[DFT-LDA] MgPb2SSe2 (P3m1), (11-20) surface, 10.2 Å film: ionization potential = 5.1 eV
[HSE06 hybrid DFT] Sn6Cu4AuCo (P-3m1, #164), (10-10)-oriented surface, 3.5-Å-thick slab: near-Fermi-level density of states (DOS, window half-width ≈ 0.2 eV) = 0.332 states/eV per atom, spin polarization ratio near the Fermi energy = 10.08 %